compound	system	method	product-state bond length of the newly formed As–Si bond [Å]	product-state bond length of the newly formed H–Si bond [Å]
otherwise H-passivated Si(111) surface	reaction AsH2C(CH3)3(g) → AsHC(CH3)3* + H* (dissociative adsorption) at two neighbouring top atoms (bare Si and bare Si), periodic surface cell, 1.15 nm²	r2SCAN+rVV10	2.40	1.49